Calculated properties

At the HSEsol level, a bismuth-on-antimony substitution (Bi<sub>Sb</sub>) in Cd<sub>2</sub>NaCsSb<sub>2</sub> (P-3m1) (1 in 8) shows a mean density of states in a window of roughly ±0.4 eV centred on E<sub>F</sub> of 0.041 states/eV per atom.

According to PET-MAD-S 1.6 (machine-learned potential), ZnFrI<sub>3</sub> (Cmc2<sub>1</sub>) (remark: doubtful: it relaxed to a cell whose proportions differ from the given one's by over 8%) has an E<sub>f</sub> of -1.29 eV per atom.

According to r2SCAN-L, a cobalt-on-nickel substitution (Co<sub>Ni</sub>) in NiSrGe<sub>3</sub> (I4mm) (1 in 5) has a mean density of states in a window of roughly ±0.4 eV centred on E<sub>F</sub> of 0.361 states/eV per atom.

According to GGA-PBEsol, a neutral Rb-on-K antisite in RbKCd2As2 (P4mm) (24-atom cell, from the pure elements) has a defect formation energy of 0.04 eV.

According to optB88-vdW, a neutral Pd-on-La antisite in LaPd7 (Fm-3m) (32-atom cell) (remark: doubtful) has a mean density of states in a window of roughly ±0.4 eV centred on E<sub>F</sub> of 1.296 states/eV per atom.

According to HSE, HgBeS<sub>2</sub> (I-42d) has a calculated bandgap of 2.57 eV.

According to GGA-PBEsol, the (11-20) surface of Bi<sub>2</sub>La<sub>3</sub>Te (P-3m1) (4.6 Å film) has a mean density of states in a window of roughly ±0.2 eV centred on E<sub>F</sub> of 0.545 states/eV per atom.

At the DFT-LDA level, Hf<sub>2</sub>TaS<sub>4</sub>TeSe (Cm) shows a mean density of states in a window of roughly ±0.4 eV centred on E<sub>F</sub> of 0.523 states/eV per atom.

At the PET-OMat-S (machine-learned potential) level, a phosphorus-on-arsenic substitution (P<sub>As</sub>) in SnRh<sub>2</sub>BaAs (I4mm) (1 in 5) shows an energy of substitution of -0.58 eV.

According to r²SCAN, the (010) surface of CdTe (Pbca) (18.4 Å film) has a CBM depth below vacuum of 3.90 eV. In experiments on CdTe (cubic, F-43m), the electron affinity is 4.28 eV.

According to MS1, GaIrFe<sub>6</sub> (R-3m) has a mean density of states in a window of roughly ±0.4 eV centred on E<sub>F</sub> of 0.657 states/eV per atom, a degree of spin polarisation around E<sub>F</sub> of -18.78 % and a largest single-site spin moment (m<sub>max</sub>) of 2.575 Bohr magnetons.

At the vdW-DF-C09 level, the (110) surface of Rb<sub>4</sub>CsBr<sub>5</sub> (I4/mmm) (13.9 Å film) shows a calculated bandgap of 4.33 eV.

According to mBEEF, a niobium-on-tantalum substitution (Nb<sub>Ta</sub>) in GaNi<sub>6</sub>Ta (P4/mmm) (1 in 4) (remark: doubtful: the average over energy may be far from the value at the Fermi level itself, and can even change the other way) has a mean density of states in a window of roughly ±0.4 eV centred on E<sub>F</sub> of 0.442 states/eV per atom.

At the r2SCAN+D3(BJ) level, the (010) surface of CuGeO<sub>3</sub> (P2<sub>1</sub>/c) (10.1 Å film) shows a CBM depth below vacuum of 5.93 eV.

According to HSE, a thin (110)-oriented layer of PdPtZrSc (about 9 Å thick, with Cu for the outermost Pd) has a mean density of states in a window of roughly ±0.2 eV centred on E<sub>F</sub> of 0.649 states/eV per atom.

At the r²SCAN level, an iron-on-germanium substitution (Fe<sub>Ge</sub>) in beta-Ge<sub>3</sub>N<sub>4</sub> (1 in 18) shows a total spin moment per cell of 4 Bohr magnetons and a largest single-site spin moment (m<sub>max</sub>) of 3.070 Bohr magnetons.

According to GGA-PBEsol, the (110) surface of MnFe2PdNi2 (P4mm) (5.5 Å film) has a surface energy γ of 2.23 J/m².

According to vdW-DF-C09, AuSc<sub>2</sub>Mg (P4/mmm) has a mean density of states in a window of roughly ±0.4 eV centred on E<sub>F</sub> of 0.726 states/eV per atom.

According to HSE, a phosphorus-on-nitrogen substitution (P<sub>N</sub>) (next to 4 Hf, 1 Mo and 1 Ti) in MoTiHf<sub>2</sub>N<sub>2</sub> (Amm2) (1 in 8) has an energy of substitution of 2.87 eV.

At the r2SCAN+SOC level, Al<sub>3</sub>GaAsSb<sub>3</sub> (P3m1) shows a calculated bandgap of 0.00 eV.

At the SG4 level, a neutral selenium vacancy (V<sub>Se</sub>) (site 2 of 4) in Cd<sub>5</sub>PbS<sub>2</sub>Se<sub>4</sub> (Cm) (36-atom cell) shows a calculated widest gap in the density of states around E<sub>F</sub> of 0.822 eV and a calculated E<sub>LUMO</sub> − E<sub>HOMO</sub> of 0.822 eV.

According to BEEF-vdW, In3Se2S2 (C2/m) has a calculated bandgap of 0.00 eV.

At the EAM (force field) level, the (110) surface of AlAgZr (I4mm) (10.7 Å film) shows a surface energy γ of 1.21 J/m².

According to GGA-PBEsol, a neutral arsenic vacancy (V<sub>As</sub>) (site 3 of 7) in Al<sub>3</sub>GaIn<sub>3</sub>As<sub>7</sub> (Imm2) (28-atom cell, from the pure elements) has a defect formation energy of 2.74 eV.